First-principles data

r2SCAN+rVV10 predicts that Bi6O3GeS5 [No. 8] (two solute atoms far from each other) has a closest separation of the Ge atom pair of 6.775 Å.
r2SCAN+SOC predicts that the (010) surface of Pd2WNbSi2 [No. 11] (film thickness 5.5 Å) has a density of electronic states g(E) within roughly 0.2 eV on either side of the Fermi level of 0.697 states/eV per atom.
r²SCAN gives Hg2RbF5 [No. 71] an a of 3.630 Å, a lattice constant b of 5.909 Å and a c of 11.94 Å.
MACE-MPA-0 (machine-learned potential) predicts that SnAg2Au [No. 119] has a lowest ω_opt(Γ) (< 0 if imaginary) of 69.11 cm⁻¹.
MACE-MPA-0 (machine-learned potential) gives a lead dopant on a gold site in Au2Ti [No. 139] (1-in-18 replacement) a substitution energy E_sub of 2.1 eV.
r²SCAN gives a silver dopant on a mercury site in HgSrO2 [No. 166] (1-in-7 replacement) a substitution energy E_sub of 1.6 eV.
r²SCAN gives the (110) surface of ZnNi2Mo [No. 123] (film thickness 9.3 Å) a workfunction of 4.5 eV.
SevenNet-l3i5 (machine-learned potential) gives Mg substituting for Ti (site 2 of 2) in Ti4TaV3C4 [R3m] (1 in 8) a substitution energy E_sub of 1.6 eV.